Calculated properties

HSEsol run on tetragonal rutile SnO2, pair made of a niobium-for-tin substitution and an aluminum-for-tin substitution, ground-state configuration in each charge state (remark: the supercell may bias an open shell's anisotropy; not checked against measurements) finished: dE_f/dε_∥ ((001) biaxial strain, tension positive, charge state +1, EF = E_VBM) = 95 meV/%, strain derivative of the defect formation energy under uniaxial tension along [100], charge state +1, Fermi level at the VBM = 19 meV/%
HSE06 ΔSCF on r²SCAN+rVV10 geometries run on (0001)-oriented wurtzite-phase ZnO, surface-hydroxylated to 5.6 bridging OH groups/nm², surface Zn atom (bonded to 4 O; 1.3 Å below the adsorbate-free surface's top heavy atom; Zn-O 1.97 to 2.08 Å; one of 2 alike) beside reacted SiH4 (split into SiH3 (on O) and H (on Zn)), coverage = 0.92/nm2 (remark: its lab check passed, but had no case like this; the slab has an unscreened polarization field; the slab's own field lowers the top's lines by roughly 0.2 eV against the substrate's; other products may be lower) finished: ΔBE(Zn 2p3/2) vs. the substrate peak = 0.65 eV
GGA-PBEsol run on uncovered AlN(10-10), band of the C-H stretch of CH3 bonded to N (the 3rd highest in wavenumber of 6 such; one mode per cell) at the reacting site after the step Hf(NMe2)4 → Hf(NMe2)3* + NMe2*, 0.9 nm² per periodic cell (remark: not checked against measurements; the product may have lower forms; rough, from few k-points) finished: IR intensity per cell summed over both in-plane directions = 23 km/mol
HSE06 ΔSCF on r²SCAN+rVV10 geometries run on surface-hydroxylated m-HfO2(-111) (2.3 OH_t and 2.3 OH_br per nm²), C atom (bonded to 3 H and N; one of 8 alike) of intact adsorbed Sn(NMe2)4, coverage = 0.76/nm2 (remark: not checked against measurements; at best metastable, as a reacted form is lower) finished: XPS chemical shift of C 1s relative to carbon bonded to 3 H and N in gaseous tetrakis(dimethylamino)tin = -0.55 eV
r²SCAN run on amorphous indium gallium zinc oxide with an atomic ratio of In:Ga:Zn = 1:2:1, O atom (bonded to 1 In and 2 Ga; 3.56 Å from the defect) (the lower in shift of 2 such) at an O vacancy holding two H (charge +2; as one H on metal and a hydroxyl; the missing O was bonded to 1 In, 1 Ga and 1 Zn; nearest metals Zn at 1.9 Å, Ga at 2.1 Å, In at 2.9 Å, Ga at 3.3 Å and Ga at 3.3 Å) (remark: not checked against measurements; a learned potential made the glass; without the cell's charged background, about 0.2 eV higher per unit of positive charge; with the core hole its sign may differ) finished: initial-state O 1s core-level shift (CLS) from the mean O binding energy in the defect-free film = -0.21 eV, initial-state contribution to the O 1s binding energy shift, referenced to the same atom with no defect present = -0.05 eV
r²SCAN+rVV10 on rescaled rev-vdW-DF2 geometries run on subsurface B interstitial in W(100), most stable subsurface site within 2.15 Å of the surface, 1.2 B per nm² (remark: the same calculation in rev-vdW-DF2 missed its lab check on pure metals; a host atom moved far off its site) finished: reaction energy ΔE for BH3(g) → absorbed B + 3/2 H2(g) (ΔE < 0 exothermic) = -0.71 eV, E_rel with respect to B_ads = 1.74 eV
r²SCAN+rVV10 run on pristine β-Si3N4(0001), N atom (in C6H17N2Si; bonded to 2 C and Si, and to Si of the surface; N-C 1.50 Å, N-Si 2.06 Å, N-surface Si 1.81 Å) of reacted SiMe2(NMe2)2 (split into C6H17N2Si (on N and Si) and H (on N)), coverage = 0.67/nm2 (remark: the surface is metastable, as it has a lower form; other products may be lower) finished: height relative to the topmost heavy atom of the surface before adsorption = 1.4 Å
LAK on r²SCAN geometries run on amorphous indium gallium zinc oxide with an atomic ratio of In:Ga:Zn = 10:1:1, In atom (bonded to 6 O at 2.12 to 2.27 Å), quenched structure 7, no defects (remark: such values missed their lab check, which had only other elements; a learned potential made the glass) finished: ¹¹⁵In NMR quadrupolar coupling parameter C_Q = -163 MHz
LAK on r²SCAN geometries run on amorphous InZnO_x (In/Zn = 5/1), In atom (bonded to 5 O; 3.22 Å from the defect) at an O vacancy holding one H (charge +1; as H on metal; the missing O was bonded to 2 In and 1 Zn; nearest metals Zn at 1.9 Å, In at 2.2 Å, In at 2.5 Å, Zn at 3.2 Å and In at 3.2 Å) (remark: such values missed their lab check, which had only other elements; a learned potential made the glass) finished: ¹¹⁵In NMR quadrupolar coupling parameter C_Q = 288 MHz
TASK on r²SCAN+rVV10 geometries run on 2H-MoSe2 (P63/mmc) with Fe on 4.17% of the Mo sites (6.7×10²⁰ cm⁻³), bulk layered crystal, periodic array of neutral dopants, at the undoped r2SCAN+rVV10 lattice, site symmetry mm2, no spin-orbit coupling (remark: not checked against measurements; another form is close in energy, and other methods may prefer it) finished: first moment of the minority-spin Fe d-derived conduction-band level, measured from the VBM = 1.81 eV, E_min − E_VBM of the minority-spin Fe d level in the conduction band = 1.67 eV, E_top(Fe d, minority spin, in CB) − E_VBM = 1.92 eV, minority-spin Fe d-level occupancy in the CB = 0.0 %, Fe-projected weight of the minority-spin Fe d level within the conduction band = 53 %
optB88-vdW//rev-vdW-DF2 run on reaction Mo(cyclo[CCHCHCHCH])* → Mo* + cyclo[CCHCHCHCH]* on Si-terminated hexagonal MoSi2(10-11) (remark: this method puts whole depositions too far uphill) finished: ΔE_rxn (species adsorbed separately) = 1.39 eV
rev-vdW-DF2 run on reaction Ti(N(CH3)2)3Cp(g) + [AlI3]2(g) + 3 H2(g) → TiAl(s) + AlCp(g) + 3/2 HN(CH3)2(g) + 3/2 CH3NCH2(g) + 6 HI(g) (remark: this method missed its lab check, putting depositions too far uphill) finished: ΔE_rxn (electronic) = 10.47 eV, free energy of reaction, ΔGr, at 200 °C and a partial pressure of 1 bar for each gas = 6.35 eV, free energy of reaction, ΔGr, at 300 °C and a partial pressure of 1 bar for each gas = 5.58 eV, free energy of reaction, ΔGr, at 400 °C and a partial pressure of 1 bar for each gas = 4.82 eV
optB86b-vdW run on bilayer of MoSSe (S-Mo-Se from the bottom) on MoSSe (Se-Mo-S from the bottom) sliding from AbA BcB to AbA CaC stacking, biaxial strain ε = +2%, site order: bottom to top, uppercase = anion (remark: the same calculation in r2SCAN+rVV10 missed its lab check; sensitive to the choice of valence shells) finished: width of a shear domain wall in the Frenkel–Kontorova model = 3.51 nm
rev-vdW-DF2 run on alpha-cristobalite SiO2 (101) surface carrying 4.9 × 10¹⁴ single silanols/cm², band of the O-H stretch of weakly hydrogen-bonded OH bonded to Si (the lower in wavenumber of 2 such; 2 modes per cell) at the reacting site before the step O-H* + SiMe3(OMe) → O-SiMe2(OMe)* + CH4, 1.6 nm² per periodic cell (remark: not checked against measurements) finished: absolute IR intensity A per cell (E-field perpendicular to the surface) = 33 km/mol
ωB97M-V/SMD//B3LYP-D4 run on second transition state in the aqueous cleavage of the Si-O bond of SiF3-OTi(OH)3 (a cluster model of a silicate of Ti) by acid hydrolysis with H3O⁺, 3 further explicit waters, etchant at 1 mol/L, associative path; at this point: H transfer finished: Wiberg bond index (WBI) for the Si-O bond to the departing group = 0.68, central Si atomic charge (IAO) = 2.02 e, net atomic charge of the leaving O from IAO population analysis = -0.82 e
r²SCAN-D4//ωB97X-D3(BJ) run on reactant adduct in the vapor-phase protolysis step PtF6 + PH3 → Pt(PH2)F5 + HF, 2S+1 = 3 (remark: not checked against measurements; strong spin-orbit coupling is left out) finished: 298 K enthalpy referenced to the isolated reactants = -131.4 kJ/mol
rev-vdW-DF2 run on Al(CH3) adsorbed on Al-terminated Ni2Al3(10-11) finished: q_ads (Bader) = 0.35 e, ΔΦ upon adsorption (1 adsorbate per 1.21 nm²) = 0.21 eV, ω_max of the adsorbate (harmonic) = 3022 1/cm
rev-vdW-DF2 run on transition state for diffusion of N into the stepped Rh(211) surface, 1.4 × 10¹⁴ N atoms/cm², between the preferred adsorption site and the preferred site up to 2.15 Å below the surface finished: largest atomic displacement in the host lattice = 0.89 Å, strain energy in the host matrix = 1.33 eV
HSE06 run on rhombohedral Sb2Te3, germanium-for-antimony substitution, using elemental reference phases for the atomic chemical potentials (remark: an unsure finite-size correction; not checked against measurements) finished: formation energy (EF = Eg/2) = -0.06 eV, formation energy at the VBM for charge state -1 = 0.17 eV
HSE06 ΔSCF on r²SCAN+rVV10 geometries run on bare β-Ga2O3(010), surface Ga atom (bonded to 4 O, and to Cl of the adsorbate; 0.3 Å below the adsorbate-free surface's top heavy atom) beside reacted ZrCl4 (split into Cl3Zr (on Ga and O) and Cl (on Ga)), coverage 0.73 per nm² (remark: its lab check passed, but had no case like this; the surface is metastable, as it has a lower form; its calibration, in a metal, may not carry over; other products may be lower) finished: Ga 2p3/2 BE (vs. E_vac of the adsorbate-free surface, one-point calibration to experiment) = 1123.35 eV
PBEsol ΔSCF on r²SCAN geometries run on ZrHfO4 in Pc, pair made of an interstitial hydrogen atom and a tantalum-for-hafnium substitution, polar orthorhombic phase, Hf and Zr in alternate (001) planes, charge 0, atom: Ta with 1 H at 1.78 Å and 7 O at 1.99 to 2.23 Å, part of the defect (remark: such values missed their lab check, which had only other elements; the frozen core may make Ta's shifts 10 to 20% too large) finished: Ta 4f core-level binding energy shift relative to substitutional Ta on the Hf site in charge state +1 = -0.73 eV
r²SCAN run on TiSi in Pnma, vacancy-assisted iridium migration, on the Si site, paired with a V_Si, axes b < c < a finished: Bader charge of Ir in the lowest-energy configuration = -2.35 e, magnetic moment of Ir in the lowest-energy state = 0 Bohr magnetons, defect-induced volume change upon relaxation, lowest-energy state = 2.6 Å³, nearest iridium-silicon separation in the lowest-energy state = 2.42 Å, nearest iridium-titanium separation in the lowest-energy state = 2.46 Å
HSE06 run on A-type La2O3, zirconium-for-lanthanum substitution, charge 0, spin 1/2, about Cs symmetry, nucleus: La with 7 O at 2.37 to 2.95 Å, 3.57 Å from the atom with the most spin, mean of 2 alike (remark: this charge is never the stable one) finished: net spin within the atom's Voronoi cell = 0.065 electrons, PAW-sphere p spin population of the atom = 0.002 electrons, Nd↑ − Nd↓ in the atom's PAW sphere = 0.028 electrons, atomic f spin population ρf (PAW sphere) = 0.009 electrons
ωB97M-V//ωB97X-D3(BJ) run on the gas-phase oxidative addition Pt(acac)2 + CH4 → PtH(acac)2(CH3), acac: acetylacetonate (remark: this method missed its lab check on activation energies) finished: relative enthalpy ΔH of the singlet TS in step 2 of 2 at 298 K (separated reactants as zero) = 156.8 kJ/mol